First-principles data

- (11-20) Co<sub>4</sub>PtNi<sub>2</sub> surface in R3m, 6.4 Å thin film: GGA-PBEsol (remark: doubtful: the cell isn't fully relaxed) surface energy σ 2.47 J m-2
- (10-10) BaPdO<sub>3</sub> surface in P6<sub>3</sub>mc, 14.7 Å thin film: HISS calculated VBM–CBM gap 4.10 eV
- CaBiO<sub>2</sub>Cl in P2<sub>1</sub>/m: r²SCAN E<sub>f</sub> -2.24 eV atom⁻¹
- Au12CuIn3 in Amm2: GGA-PBEsol N(E) within ~0.4 eV of E<sub>F</sub> 0.307 states/eV per atom
- Sc<sub>4</sub>In<sub>3</sub>N<sub>7</sub> in Immm, silicon on the indium site (site 2 of 2), on 1 of 6 sublattice sites: HSE calculated maximum gap around the Fermi energy 2.344 eV, calculated electronic gap between occupied and empty levels 0.000 eV
- (110) AuCu<sub>2</sub> surface in I4/mmm, 4.3 Å thin film: HSE N(E) within ~0.2 eV of E<sub>F</sub> 0.277 states/eV per atom
- Zr<sub>2</sub>Ni<sub>2</sub>GaSb in I-42d: PBEsol+U calculated minimum direct band gap 0.256 eV
- Nb<sub>6</sub>IrSn in Pm-3, lead on the tin site, on 1 of 4 sublattice sites: DFT-LDA (remark: doubtful: it includes the strain energy of another functional's geometry) energy of substitution 1.24 eV
- Cd<sub>5</sub>Hg<sub>2</sub>Te<sub>7</sub> in Cm, neutral mercury-on-tellurium antisite (site 6 of 7), 42 atoms/cell: r²SCAN (remark: doubtful) calculated maximum gap around the Fermi energy 0.404 eV
- VSn<sub>2</sub>PtS<sub>8</sub> in Cm, two-dimensional crystal, thickness 1 layer: rVV10 E<sub>f</sub> -0.47 eV atom⁻¹
- (11-20) Pb<sub>2</sub>Cd<sub>2</sub>SnSe<sub>5</sub> surface in R-3m, 4.2 Å thin film: GGA-PBEsol electron affinity 3.57 eV
- Y<sub>3</sub>TiGa<sub>12</sub> in P4/mmm, neutral interstitial gallium, relative to the pure elements, supercell of 32 atoms: MACE-MPA-0 (machine-learned potential) formation enthalpy 0.32 eV